Relaxed structures from a DFT study of the Ga vacancy at the Ga core of the Frank partial of vacancy type in GaAs (F-43m)

They can include metastable forms and reference structures, such as a clean host or a free molecule. Learned potentials proposed many of the starting structures, and made any amorphous part.

The defect in the dipole's cell (As308Ga307, charge +3), relaxed in r2SCAN:
615
Lattice="21.3215 -21.2769 -1.8854 20.0624 21.2769 1.9412 0 0 16.0337" pbc="T T T"
Ga 26.287 -11.042 0.023
As 26.287 -8.585 0.028
Ga 28.532 -7.619 -0.012
As 33.065 -7.43 0.035
Ga 7.864 -6.64 0.045
As 28.514 -5.214 -0.007
Ga 23.989 -4.546 0.03
As 7.912 -4.172 0.032
Ga 30.529 -3.843 -0.017
Ga 10.274 -3.617 -0.03
Ga 3.354 -2.956 0.03
As 24.044 -2.115 0.006
Ga 26.307 -1.272 0.018
As 3.498 -0.472 0.043
As 37.718 -0.351 0.049
As 19.115 -18.341 0.092
Ga 21.502 -17.581 0.094
As 21.589 -15.118 0.074
Ga 23.945 -14.34 0.059
Ga 16.958 -14.104 0.078
As 23.97 -11.877 0.05
As 17.002 -11.638 0.073
Ga 19.352 -10.955 0.067
Ga 12.439 -10.403 0.079
As 19.373 -8.505 0.065
As 12.444 -7.947 0.092
Ga 21.696 -7.762 0.051
Ga 14.817 -7.391 0.063
Ga 35.277 -6.247 0.054
As 21.692 -5.319 0.052
As 14.841 -4.957 0.064
Ga 17.19 -4.328 0.071
As 35.282 -3.722 0.051
Ga 37.646 -2.846 0.054
As 17.239 -1.907 0.096
Ga 19.559 -1.175 0.074
Ga 12.695 -0.595 0.096
Ga 29.534 -1.672 0.21
Ga 14.957 2.124 0.221
As 12.605 1.736 0.868
Ga 9.468 7.581 1.79
Ga 27.37 -4.37 1.947
As 27.656 -1.965 1.93
As 7.361 6.189 1.938
As 14.093 7.667 1.923
As 9.528 10.045 1.878
As 16.307 11.035 1.949
Ga 11.679 11.348 1.917
Ga 27.459 -14.287 2.033
As 27.472 -11.781 2.039
Ga 29.677 -10.611 2.017
As 29.744 -8.134 2.031
Ga 25.141 -7.772 2.031
Ga 31.873 -6.775 2.038
As 25.131 -5.325 2.033
As 31.891 -4.203 2.001
As 4.505 -3.837 2.032
Ga 6.892 -3.166 2.034
As 7.172 -0.652 2.023
As 34.083 -0.281 2.041
Ga 4.813 0.318 2.021
As 22.986 1.165 2.043
Ga 25.287 1.938 1.997
As 4.972 2.819 2.01
As 32.176 3.463 2.024
Ga 7.376 3.61 2.017
Ga 34.56 4.029 2.023
As 25.316 4.346 2.019
As 18.536 4.526 2.045
Ga 27.66 4.922 2.001
Ga 20.824 5.306 2.023
As 34.66 6.516 2.012
As 27.738 7.354 2.009
As 20.848 7.744 1.993
Ga 30.118 7.871 1.999
Ga 23.162 8.484 1.993
Ga 16.338 8.594 1.962
As 30.127 10.327 1.998
As 23.189 10.924 1.982
Ga 25.531 11.595 1.994
Ga 18.613 11.873 1.963
As 25.564 14.043 1.98
As 18.637 14.327 1.955
Ga 20.978 15.108 1.965
As 21.046 17.566 1.959
As 22.686 -18.407 2.103
Ga 17.956 -17.488 2.095
As 25.122 -15.146 2.067
As 18.071 -15.01 2.083
Ga 20.434 -14.279 2.079
As 20.481 -11.816 2.07
As 13.551 -11.333 2.073
Ga 22.817 -11.049 2.056
Ga 15.908 -10.717 2.077
As 22.835 -8.592 2.053
As 15.921 -8.265 2.078
As 8.958 -7.569 2.057
Ga 18.272 -7.625 2.071
Ga 11.309 -6.962 2.067
As 18.289 -5.187 2.076
As 11.321 -4.478 2.072
Ga 20.607 -4.457 2.062
Ga 13.731 -4.113 2.071
Ga 34.092 -2.881 2.053
As 20.693 -2.02 2.068
As 13.699 -1.717 2.078
Ga 23.011 -1.267 2.054
Ga 16.076 -1.072 2.085
Ga 38.954 0.457 2.054
Ga 31.86 0.973 2.137
As 16.261 1.322 2.098
Ga 18.532 2.095 2.069
Ga 13.991 5.272 2.128
As 11.568 4.755 2.537
As 12.747 1.505 3.388
As 10.851 6.892 3.661
Ga 12.897 8.29 3.904
As 12.892 10.725 3.923
As 15.148 14.261 3.945
As 17.505 17.604 3.948
Ga 26.279 -11.026 4.042
As 26.283 -8.557 4.046
As 12.444 -7.941 4.048
Ga 28.506 -7.525 4.021
As 33.07 -7.448 4.039
As 28.432 -5.082 4.032
Ga 24.019 -4.532 4.046
Ga 30.636 -4.116 4.035
Ga 3.355 -2.959 4.028
As 24.18 -2.102 4.046
Ga 26.51 -1.289 4.033
As 3.503 -0.476 4
As 30.567 0.04 4.024
Ga 1.166 0.398 3.997
Ga 35.366 0.523 4.044
As 26.424 1.107 4.016
Ga 28.773 1.642 3.988
Ga 15.041 2.121 4.029
As 8.554 2.614 4.045
As 35.635 3.052 4.031
Ga 3.754 3.652 3.996
As 28.811 4.045 4.011
As 21.913 4.447 4.036
Ga 31.193 4.512 4.018
Ga 24.212 5.195 4.014
Ga 17.432 5.355 4.046
As 31.222 6.958 4.012
Ga 33.597 7.484 4.018
As 24.278 7.621 4
As 17.439 7.787 3.985
Ga 26.625 8.251 3.997
Ga 19.735 8.593 3.995
As 26.649 10.689 3.994
As 19.749 11.039 3.974
Ga 29.02 11.249 4.001
Ga 15.132 11.783 3.952
Ga 22.075 11.801 3.982
As 22.121 14.255 3.972
Ga 24.474 14.968 3.983
Ga 17.469 15.137 3.956
Ga 19.875 18.403 3.957
As 19.97 20.878 3.951
As 19.118 -18.341 4.104
Ga 21.505 -17.582 4.108
As 21.589 -15.118 4.087
Ga 23.945 -14.339 4.074
Ga 16.961 -14.103 4.085
As 23.967 -11.871 4.064
As 17.007 -11.637 4.078
Ga 19.356 -10.95 4.075
Ga 12.44 -10.397 4.063
As 19.382 -8.498 4.073
Ga 21.708 -7.754 4.06
Ga 14.813 -7.372 4.087
Ga 7.857 -6.636 4.06
Ga 35.276 -6.248 4.058
As 21.717 -5.308 4.062
As 14.832 -4.933 4.097
Ga 17.186 -4.325 4.08
As 7.898 -4.165 4.064
As 35.285 -3.718 4.052
Ga 37.649 -2.841 4.064
As 17.24 -1.904 4.069
Ga 19.558 -1.17 4.055
Ga 12.701 -0.781 4.136
As 37.712 -0.347 4.061
Ga 8.244 0.113 4.146
As 19.577 1.262 4.099
Ga 21.882 2.012 4.055
As 15.169 4.516 4.088
Ga 10.265 -3.641 4.178
Ga 11.024 3.097 4.249
As 10.348 -1.223 4.814
Ga 9.556 7.328 5.783
As 9.598 9.885 5.829
Ga 29.706 -10.659 5.944
Ga 31.87 0.976 5.896
As 7.348 6.15 5.899
As 13.995 7.537 5.938
Ga 11.681 11.321 5.922
Ga 27.494 -14.309 6.044
As 27.486 -11.799 6.034
As 29.756 -8.167 5.995
Ga 31.872 -6.781 6.035
As 4.469 -3.852 6.041
Ga 34.089 -2.887 6.044
Ga 22.994 -1.282 6.033
As 34.077 -0.283 6.049
Ga 4.665 0.338 6.03
As 23.008 1.151 6.044
Ga 25.29 1.943 6.026
As 4.955 2.821 5.999
As 32.181 3.462 6.021
Ga 7.375 3.6 6.016
Ga 34.568 4.031 6.035
As 25.317 4.347 6.023
Ga 27.649 4.946 5.995
Ga 20.808 5.298 6.039
As 34.662 6.518 6.028
As 27.743 7.367 6.001
As 20.857 7.737 5.996
Ga 30.125 7.876 6.017
Ga 16.251 8.526 5.979
Ga 23.167 8.483 5.998
As 30.129 10.329 6.01
As 23.191 10.921 5.987
As 16.284 10.988 5.961
Ga 25.536 11.582 5.995
Ga 18.593 11.85 5.973
As 25.563 14.033 5.989
As 18.629 14.311 5.963
Ga 20.971 15.1 5.971
As 21.044 17.56 5.962
As 22.698 -18.406 6.116
Ga 17.952 -17.487 6.105
As 25.14 -15.148 6.075
As 18.067 -15.009 6.093
Ga 20.428 -14.279 6.088
As 20.479 -11.816 6.08
As 13.54 -11.315 6.081
Ga 22.813 -11.048 6.068
Ga 15.905 -10.73 6.082
As 22.833 -8.591 6.067
As 15.922 -8.284 6.079
Ga 25.138 -7.768 6.055
As 8.971 -7.576 6.062
Ga 18.27 -7.628 6.077
Ga 11.357 -7.092 6.079
As 25.129 -5.322 6.061
As 18.288 -5.192 6.079
As 11.407 -4.664 6.085
Ga 20.606 -4.461 6.064
Ga 27.37 -4.369 6.112
As 31.889 -4.207 6.073
Ga 13.741 -4.006 6.102
Ga 6.833 -3.166 6.064
As 20.669 -2.025 6.059
As 27.655 -1.963 6.141
As 13.851 -1.562 6.142
Ga 16.2 -1.029 6.087
As 6.923 -0.637 6.083
Ga 38.968 0.456 6.062
As 16.057 1.376 6.134
Ga 18.39 2.111 6.078
As 18.508 4.538 6.069
Ga 13.894 5.086 6.074
As 12.104 3.447 6.382
As 10.378 -1.188 7.342
As 10.706 6.872 7.84
Ga 29.478 -1.72 7.934
Ga 12.827 8.211 7.934
As 12.874 10.677 7.931
As 15.142 14.253 7.949
Ga 26.286 -11.044 8.045
Ga 28.531 -7.627 8.031
As 33.066 -7.431 8.044
As 7.912 -4.172 8.048
Ga 10.274 -3.617 7.984
Ga 3.355 -2.957 8.046
Ga 8.33 0.208 7.963
Ga 1.164 0.398 8.036
As 30.562 0.458 8.01
As 19.582 1.258 8.042
Ga 21.885 2.011 8.039
As 8.586 2.824 8.044
As 35.63 3.052 8.044
Ga 3.774 3.652 8.005
As 28.767 4.161 8.048
As 21.921 4.445 8.036
Ga 31.183 4.488 8.034
Ga 24.216 5.199 8.032
As 31.222 6.943 8.026
Ga 33.59 7.496 8.03
As 24.274 7.622 8.008
As 17.448 7.786 7.98
Ga 26.623 8.242 8.011
Ga 19.741 8.59 7.99
As 26.647 10.681 7.999
As 19.75 11.035 7.979
Ga 29.014 11.247 8.011
Ga 15.112 11.766 7.955
Ga 22.074 11.796 7.986
As 22.112 14.248 7.978
Ga 24.461 14.957 7.986
Ga 17.466 15.134 7.962
As 17.508 17.604 7.956
Ga 19.883 18.405 7.965
As 19.998 20.881 7.958
As 19.113 -18.343 8.11
Ga 21.501 -17.582 8.111
As 21.588 -15.119 8.091
Ga 23.944 -14.341 8.077
Ga 16.956 -14.105 8.097
As 23.969 -11.878 8.068
As 17.001 -11.64 8.09
Ga 19.35 -10.955 8.084
Ga 12.438 -10.401 8.097
As 26.285 -8.587 8.051
As 19.372 -8.506 8.083
As 12.445 -7.946 8.108
Ga 21.694 -7.764 8.072
Ga 14.817 -7.388 8.078
Ga 7.864 -6.64 8.059
Ga 35.276 -6.243 8.059
As 21.69 -5.321 8.074
As 28.518 -5.223 8.056
As 14.843 -4.955 8.079
Ga 23.987 -4.555 8.067
Ga 17.191 -4.326 8.084
Ga 30.54 -3.862 8.09
As 35.277 -3.715 8.057
Ga 37.643 -2.843 8.069
As 24.022 -2.122 8.086
As 17.241 -1.905 8.103
Ga 26.297 -1.336 8.057
Ga 19.56 -1.174 8.076
Ga 12.694 -0.591 8.109
As 3.499 -0.472 8.059
As 37.705 -0.348 8.06
Ga 35.356 0.527 8.052
As 26.327 1.08 8.077
Ga 28.588 1.81 8.091
As 15.11 4.531 8.117
Ga 17.386 5.357 8.077
Ga 14.954 2.125 8.232
Ga 10.722 4.361 8.159
As 12.602 1.74 8.883
Ga 9.47 7.58 9.796
As 14.093 7.667 9.938
As 9.528 10.044 9.882
Ga 11.679 11.346 9.921
Ga 27.46 -14.292 10.049
Ga 29.685 -10.628 10.029
As 29.761 -8.165 10.05
Ga 27.402 -4.39 10.048
As 4.506 -3.84 10.047
Ga 6.892 -3.166 10.05
As 27.716 -1.961 10.049
As 7.173 -0.653 10.04
Ga 4.814 0.317 10.037
As 4.972 2.819 10.026
Ga 7.376 3.609 10.032
Ga 34.559 4.029 10.047
As 25.299 4.361 10.046
Ga 20.823 5.307 10.04
As 7.362 6.189 9.952
As 34.658 6.516 10.035
As 27.731 7.383 10.027
As 20.848 7.744 10.005
Ga 30.118 7.869 10.034
Ga 23.161 8.485 10.011
Ga 16.339 8.593 9.977
As 30.129 10.324 10.018
As 23.189 10.924 9.995
As 16.308 11.034 9.965
Ga 25.532 11.592 9.995
Ga 18.614 11.872 9.979
As 25.564 14.041 9.989
As 18.638 14.326 9.97
Ga 20.978 15.107 9.981
As 21.047 17.565 9.975
As 22.686 -18.409 10.119
Ga 17.949 -17.492 10.113
As 25.121 -15.15 10.084
As 18.068 -15.013 10.1
Ga 20.431 -14.282 10.096
As 20.48 -11.819 10.087
As 27.474 -11.789 10.056
As 13.547 -11.337 10.09
Ga 22.817 -11.052 10.074
Ga 15.904 -10.721 10.093
As 22.836 -8.594 10.072
As 15.917 -8.269 10.094
Ga 25.145 -7.773 10.058
As 8.958 -7.564 10.072
Ga 18.268 -7.629 10.087
Ga 11.31 -6.959 10.082
Ga 31.886 -6.785 10.06
As 25.143 -5.323 10.061
As 18.281 -5.191 10.092
As 11.321 -4.476 10.087
Ga 20.597 -4.46 10.08
As 31.896 -4.269 10.062
Ga 13.731 -4.112 10.084
Ga 34.065 -2.932 10.065
As 20.647 -2.023 10.088
As 13.697 -1.716 10.09
Ga 22.944 -1.256 10.086
Ga 16.072 -1.07 10.093
As 34.078 -0.307 10.055
Ga 38.95 0.456 10.066
Ga 31.894 0.97 10.067
As 22.956 1.174 10.071
As 16.259 1.323 10.105
Ga 25.249 1.958 10.097
Ga 18.53 2.096 10.07
As 32.17 3.459 10.051
As 18.536 4.527 10.057
Ga 27.631 4.966 10.085
Ga 13.992 5.272 10.143
As 11.568 4.756 10.552
As 12.747 1.506 11.402
As 10.849 6.894 11.675
Ga 12.895 8.292 11.918
As 12.888 10.728 11.935
Ga 28.508 -7.588 12.041
Ga 3.355 -2.962 12.044
As 3.503 -0.478 12.016
Ga 1.165 0.395 12.011
Ga 15.042 2.121 12.042
Ga 3.754 3.65 12.012
As 31.217 6.933 12.039
Ga 33.585 7.479 12.041
As 24.272 7.628 12.017
As 17.44 7.785 12.002
Ga 26.61 8.287 12.014
Ga 19.737 8.591 12.012
As 26.644 10.716 12.004
As 19.75 11.037 11.99
Ga 29.021 11.254 12.019
Ga 15.13 11.784 11.964
Ga 22.077 11.799 11.998
As 15.145 14.262 11.954
As 22.121 14.253 11.988
Ga 24.475 14.964 11.996
Ga 17.467 15.135 11.97
As 17.503 17.603 11.962
Ga 19.874 18.402 11.972
As 19.968 20.877 11.964
As 19.115 -18.344 12.12
Ga 21.503 -17.586 12.124
As 21.586 -15.123 12.103
Ga 23.941 -14.346 12.091
Ga 16.954 -14.11 12.102
As 23.962 -11.882 12.081
As 17.002 -11.644 12.094
Ga 19.352 -10.957 12.091
Ga 26.274 -11.045 12.06
Ga 12.442 -10.393 12.079
As 26.278 -8.585 12.063
As 19.375 -8.506 12.089
As 12.443 -7.938 12.064
Ga 21.7 -7.763 12.077
As 33.077 -7.461 12.06
Ga 14.813 -7.374 12.103
Ga 7.858 -6.632 12.076
Ga 35.278 -6.257 12.072
As 21.7 -5.319 12.079
As 28.493 -5.192 12.051
As 14.827 -4.936 12.113
Ga 24.001 -4.55 12.064
Ga 17.18 -4.327 12.096
As 7.898 -4.162 12.08
Ga 30.548 -3.879 12.052
As 35.286 -3.731 12.067
Ga 37.645 -2.847 12.078
As 24.077 -2.117 12.068
As 17.215 -1.906 12.086
Ga 29.505 -1.707 12.083
Ga 26.353 -1.263 12.066
Ga 19.523 -1.166 12.075
As 37.711 -0.352 12.071
As 30.534 0.479 12.068
Ga 35.365 0.518 12.06
As 26.392 1.128 12.067
As 19.546 1.265 12.11
Ga 21.841 2.026 12.076
As 8.556 2.615 12.061
As 35.626 3.047 12.054
As 28.743 4.109 12.069
As 15.17 4.517 12.105
As 21.909 4.458 12.054
Ga 31.135 4.474 12.066
Ga 24.214 5.202 12.066
Ga 17.433 5.353 12.063
Ga 10.266 -3.639 12.194
Ga 12.703 -0.781 12.151
Ga 8.244 0.113 12.163
Ga 11.026 3.098 12.267
As 10.35 -1.222 12.832
Ga 28.61 1.812 12.817
Ga 9.556 7.325 13.799
As 9.601 9.874 13.846
As 7.349 6.146 13.916
Ga 11.682 11.315 13.94
Ga 29.715 -10.671 13.968
As 29.776 -8.193 14.013
Ga 27.395 -4.371 14.044
Ga 4.664 0.337 14.046
As 4.955 2.819 14.016
Ga 7.375 3.599 14.032
As 25.34 4.339 14.042
Ga 27.67 5.058 14.044
As 34.655 6.508 14.045
As 13.991 7.541 13.956
As 27.716 7.456 14.03
As 20.857 7.738 14.016
Ga 30.116 7.881 14.035
Ga 16.25 8.526 13.995
Ga 23.169 8.486 14.021
As 30.133 10.336 14.025
As 23.19 10.924 14.007
As 16.28 10.989 13.976
Ga 25.534 11.588 14.016
Ga 18.592 11.849 13.989
As 25.562 14.038 14.008
As 18.626 14.31 13.978
Ga 20.969 15.098 13.987
As 21.043 17.559 13.978
As 22.697 -18.407 14.132
Ga 17.948 -17.489 14.119
As 25.14 -15.15 14.092
As 18.067 -15.01 14.108
Ga 20.428 -14.281 14.104
Ga 27.495 -14.313 14.062
As 20.478 -11.817 14.097
As 27.49 -11.806 14.051
As 13.537 -11.318 14.096
Ga 22.814 -11.049 14.084
Ga 15.904 -10.735 14.098
As 22.835 -8.591 14.082
As 15.917 -8.288 14.096
Ga 25.142 -7.766 14.064
As 8.971 -7.571 14.078
Ga 18.267 -7.634 14.094
Ga 11.359 -7.091 14.096
Ga 31.884 -6.777 14.05
As 25.141 -5.316 14.068
As 18.277 -5.198 14.096
As 11.405 -4.663 14.102
Ga 20.594 -4.465 14.08
As 31.893 -4.259 14.051
Ga 13.741 -4.008 14.12
As 4.469 -3.852 14.059
Ga 6.833 -3.165 14.081
Ga 34.079 -2.939 14.069
As 20.625 -2.03 14.076
As 27.725 -1.948 14.053
Ga 22.93 -1.261 14.053
Ga 16.196 -1.03 14.113
As 6.923 -0.636 14.101
As 34.131 -0.332 14.07
Ga 38.966 0.453 14.076
Ga 31.932 0.858 14.08
As 22.936 1.167 14.064
Ga 25.217 1.91 14.052
Ga 18.381 2.113 14.101
As 32.16 3.403 14.053
Ga 34.535 4.019 14.055
As 18.507 4.539 14.089
Ga 13.895 5.088 14.091
Ga 20.808 5.298 14.062
As 13.848 -1.563 14.161
As 16.049 1.375 14.153
As 12.102 3.452 14.403
Ga 28.615 1.799 15.307
As 10.377 -1.188 15.363
As 10.701 6.878 15.862
Ga 8.33 0.21 15.982
As 26.387 1.121 16.03
Ga 3.773 3.65 16.021
As 28.743 4.108 16.021
Ga 31.138 4.469 16.041
Ga 24.23 5.191 16.029
As 31.216 6.932 16.035
Ga 33.582 7.491 16.042
As 24.273 7.62 16.03
As 17.447 7.787 15.998
Ga 12.825 8.214 15.954
Ga 19.742 8.59 16.009
As 12.87 10.68 15.955
As 26.643 10.701 16.031
As 19.749 11.036 15.997
Ga 29.015 11.251 16.026
Ga 15.11 11.767 15.973
Ga 22.074 11.797 16.006
As 22.111 14.248 15.997
As 15.14 14.253 15.97
Ga 24.46 14.957 16.006
Ga 17.464 15.132 15.98
As 17.507 17.602 15.972
Ga 19.882 18.403 15.981
As 19.998 20.88 15.972
Ga 1.162 0.398 16.053
As 30.553 0.509 16.101
Ga 35.374 0.52 16.078
As 19.566 1.258 16.073
Ga 21.863 2.014 16.071
As 8.586 2.826 16.062
As 35.629 3.047 16.055
As 21.926 4.448 16.059
As 15.11 4.531 16.136
Ga 17.387 5.357 16.097
Ga 26.615 8.268 16.05
Ga 10.719 4.371 16.178
